First-principles data

ZnGeSe2 (space group P3m1), holes / r2SCAN + spin-orbit coupling / thermoelectric power at 900 K and a carrier density of 1e+18 cm⁻³ 680 μV/K / thermoelectric power at 900 K and a carrier density of 1e+19 cm⁻³ 489 μV/K / thermoelectric power at 900 K and a carrier density of 1e+20 cm⁻³ 294 μV/K / thermoelectric power at 900 K and a carrier density of 1e+21 cm⁻³ 121 μV/K
In2 S6 Zn3 (space group P3m1, trigonal), conduction-band electrons / r2SCAN + spin-orbit coupling (remark: The undoped crystal's own electrons and holes change the coefficient by 10 μV/K or more up to 10¹⁸ per cm³ at 600 K and up to 10¹⁹ at 900 K, and the second set's often at heavier doping and lower temperature too. Those values hang on the gap, and on giving electrons and holes the same relaxation time. r2SCAN usually makes a gap too narrow. HSE06 gives these bands a gap of 0.74 eV) / thermoelectric power at 900 K and a carrier density of 1e+18 cm⁻³ -115 μV/K / thermoelectric power at 900 K and a carrier density of 1e+19 cm⁻³ -182 μV/K / thermoelectric power at 900 K and a carrier density of 1e+20 cm⁻³ -125 μV/K